Computed values

| Formula | Case | Theory | Remark | Barrier to diffuse 10 Å from its lowest-energy site [eV] |
|---|---|---|---|---|
| Rh atom dissolved interstitially in amorphous MgSiO3 | net charge +1, mean of the cells | r²SCAN+rVV10 on r²SCAN geometries | not checked against measurements; a learned potential made the glass; the glass settles at the lowest site, which raises the barrier | 2.39 |